First-principles data

- Hf3SiO8 in Cmmm, Pmmm order: PBEsol energy relative to the Immm order -3.846 meV/atom
- MgZr2TiBi2 in Immm, +1% biaxial strain in the (001) plane: PBE longest distance from Ti to its first shell of neighbours 3.121 Å, strain normal to the (001) plane -0.666 %